First-principles data

Crystal  System  Method  Remark  Infrared intensity I_⊥ (per cell, field perpendicular to the surface plane) [km/mol]
amorphous SiO₂ with 4.1 OH/nm²  band of the Si-O stretch of OH bonded to Si (mixed with the motion of the slab's own bonds; the lower in wavenumber of 2 such; 2 modes per cell) at the reacting site after the step O-H* + O-HfBr3* → (O)2HfBr2* + HBr (earlier: HfBr4 binds at O-H and loses Br as HBr), 1.5 nm² per periodic cell  GGA-PBEsol  not checked against measurements; one small patch, and a learned potential made the glass; the product may have lower forms  20